With r²SCAN, we obtain for Al11O15N (P1) an implicit (volume expansion) part of the temperature derivative of the energy gap at 300 K of -0.18 meV/K, a ΔE_g from zero-point lattice expansion of -96 meV and a lattice-expansion term of the band-gap renormalisation at 300 K of -120 meV.
With r2SCAN and r2SCAN+rVV10, we obtain for BaAg2SiSe3S (P1) (remark: signs depend on the cell's orientation) a clamped-ion electro-optic coefficient r43 of 0.63 pm/V, a clamped-ion electro-optic coefficient r11 of -1.11 pm/V, a clamped-ion electro-optic coefficient r22 of -0.72 pm/V, a clamped-ion electro-optic coefficient r32 of 0.57 pm/V, a clamped-ion electro-optic coefficient r53 of 0.30 pm/V and a clamped-ion electro-optic coefficient r21 of 0.35 pm/V.
Calculations on Ta3O6N (Cm) with r²SCAN yield a largest purely electronic Pockels coefficient r_el of 0.58 pm/V.
With r²SCAN, we obtain for BaLaCuO2(BO3) (P4bm) (T/K = 300) a median speed of the phonons responsible for heat conduction along the hardest heat-flow direction of 2.2 km/s and a median τ of heat-carrying phonons along the direction of lowest κ of 10 ps.
With r²SCAN, we obtain for K2Zn(SeO3)2 (R-3m) an rms atomic displacement of potassium per Cartesian direction at 298 K of 0.137 Å, an rms atomic displacement of zinc per Cartesian direction at 298 K of 0.097 Å, an rms atomic displacement of selenium per Cartesian direction at 298 K of 0.089 Å and an rms atomic displacement of oxygen per Cartesian direction at 298 K of 0.121 Å.
Calculations on NiAs-type NiBi with r²SCAN yield a pressure shift rate of the highest-frequency vibrational mode of 5.1 cm-1/GPa, a mode Grüneisen parameter γ(ω_max) of 2.49, a lowest mode Grüneisen constant from 50 cm-1 upwards of 2.0 and a bulk modulus B of 101 GPa.
With r2SCAN+rVV10, we obtain for MnFeS2 (manganese iron sulfide) (P-4m2) a r.m.s. amplitude of thermal vibration of Mn along the c-axis at T = 298 K of 0.161 Å, a square root of the mean-square displacement (MSD) of Mn along an axis normal to c at 298 K of 0.090 Å, a r.m.s. amplitude of thermal vibration of Fe along the c-axis at T = 298 K of 0.160 Å, a square root of the mean-square displacement (MSD) of Fe along an axis normal to c at 298 K of 0.091 Å, a r.m.s. amplitude of thermal vibration of S along the c-axis at T = 298 K of 0.130 Å and a square root of the mean-square displacement (MSD) of S along an axis normal to c at 298 K of 0.107 Å.
With r2SCAN+rVV10, we obtain for Zn2SnSe4 (I-4) (at 300 K) an a-axis lattice thermal conductivity of a single 100 nm grain of 3.7 W/(m·K), a κ_L along b in a single 100 nm grain of 3.7 W/(m·K) and a lattice thermal conductivity along the c axis within a single 100 nm grain of 3.1 W/(m·K).
Calculations on HfSe3 (hafnium selenide) (P21/m) with r2SCAN+rVV10 yield a Δa/a (%) per 1% ΔV/V of 0.26, a percent change in lattice parameter b per 1% change in volume of 0.15 and an axial strain ε_c (%) at a volume strain of 1% of 0.60.
With r²SCAN, we obtain for hexagonal Li2O2 (T/K = 300) a 100 × F_cubic/F_harmonic at classical thermal displacements of 27, a percentage share of four-phonon interactions in the scattering of heat-conducting phonons of 18 and a percent of lattice heat conduction due to interband phonon tunneling of 8.
Calculations on SrAgSbTe3 (P21/m) with r2SCAN+rVV10 (remark: without LO-TO splitting) yield an ω_max(Γ) of 151 cm-1.
With r²SCAN, we obtain for Mg2SnGeP4 (I-4) a phonon contribution to the Helmholtz free energy (T = 50 K) of 45 meV atom⁻¹, a phonon contribution to the Helmholtz free energy (T = 100 K) of 42 meV atom⁻¹, a phonon contribution to the Helmholtz free energy (T = 200 K) of 29 meV atom⁻¹, a phonon contribution to the Helmholtz free energy (T = 298 K) of 6 meV atom⁻¹, a phonon contribution to the Helmholtz free energy (T = 600 K) of -105 meV atom⁻¹ and a phonon contribution to the Helmholtz free energy (T = 1000 K) of -310 meV atom⁻¹.